First-principles data

Calculations on CHfOTi [R3m] with SevenNet-0 (machine-learned potential) yield a shear modulus (Hill average) of 55.56 GPa, a Young's modulus (Hill average) of 150.4 GPa, an elastic constant C11 of 279.8 GPa, an elastic constant C12 of 153.2 GPa, an elastic constant C13 of 125.0 GPa and an elastic constant C33 of 205.0 GPa. Calculations on HfKLaO₆Sn [P4/mmm] (m/n superlattice, m = 2, n = 2) with MACE-MPA-0+D3(BJ) (machine-learned potential) yield a shear modulus (Hill average) of 88.65 GPa, a Young's modulus (Hill average) of 225.5 GPa, an elastic constant C11 of 304.6 GPa, an elastic constant C12 of 79.68 GPa, an elastic constant C13 of 99.33 GPa and an elastic constant C33 of 320.4 GPa.